Computed values

With r2SCAN, we obtain for ordered CoAs0.5P0.5 (001) in P21/m, monoclinic a surface energy per unit area of 0.89 J m-2. Calculations on Th2Fe9Si (10-12) in P3m1, trigonal with r2SCAN yield a surface energy per unit area of 2.02 J m-2. With r²SCAN+rVV10, we obtain for ordered Hg0.2Zn0.8Se (130) in I-4, tetragonal a surface energy per unit area of 0.61 J m-2. With r²SCAN+U, we obtain for MnFe6In3GaTiO18 (2-1-11) in P312, trigonal a surface energy per unit area of 1.26 J m-2.